Simulation summary

MgTl2CrF7 in Ima2
functional: PBE+U
formation energy: -2.92 eV/atom

lithium iron(III) diphosphate (LiFeP2O7) in P2_1, -1.5% (001) biaxial strain
functional: DFT (PBEsol)
longest distance from O to its first shell of neighbours: 1.618 Å
strain normal to the (001) plane: 0.821 %

Si4CSn3 in Pm, external pressure of 2 GPa
functional: DFT (PBEsol)
volume: 21.1 Å³/atom

ordered Sn0.5Ge0.5 in I-4m2, uniaxially strained by +1.2% along [110]
functional: revPBE
computed band gap: 0.00 eV